Calculated properties

GaTe (gallium monotelluride), neutral Ga antisite on the Te site in a sheet, calculated in a cell of 36 atoms by PBEsol -> height between the outermost atoms 5.037 Å, mean outward shift of the defect site's first shell of neighbours 0.057 Å, largest shift of a host atom 0.087 Å
CaMg2I6, neutral I-site vacancy (next to 3 Mg) in a sheet, calculated in a cell of 27 atoms by PBEsol -> height between the outermost atoms 3.568 Å, mean outward shift of the defect site's first shell of neighbours -0.028 Å, largest shift of a host atom 0.197 Å